Calculated properties

[r²SCAN+rVV10] clean NiSi(010) slab (Miller indices referred to the Pnma cell with b shortest), surface Si atom (bonded to 4 Ni and Si, and to I of the adsorbate; level with the adsorbate-free surface's top heavy atom; one of 2 alike) beside intact adsorbed SiH2I2, coverage 0.89 × 10¹⁴ cm⁻² (remark: the thin slab distorts; the surface is metastable, as it has a lower form; partly dissociated, with a bond stretched by over 18%; at best metastable, as a reacted form is lower): minimum bond distance r_min(Si–Ni) = 2.25 angstrom, longest Si–Ni bond length = 2.40 angstrom, interatomic distance between bonded Si atoms = 2.44 angstrom, silicon–iodine bond distance to the adsorbate = 2.70 angstrom